{"formula": "MnFePd6 intermetallic", "sg": "Fm-3m", "case": "cell parameters taken from MnFeNi6", "xc": "DFT (LDA)", "mean density of states in a window of roughly ±0.2 eV centred on E_F [states/eV per atom]": 0.971, "largest atomic spin magnetic moment [Bohr magnetons]": 2.953}